1. SiCl$_2$CH$_3$ on Ni-terminated delta-Ni$_2$Si(100) (axes b < a < c): rev-vdW-DF2 minimum adsorbate–surface Si–Ni distance 2.32 angstrom, minimum adsorbate–surface Cl–Ni distance 2.28 angstrom, r(C–H) within the adsorbate 1.10 angstrom, r(C–Si) within the adsorbate 1.87 angstrom, r(Si–Cl) within the adsorbate 2.24 angstrom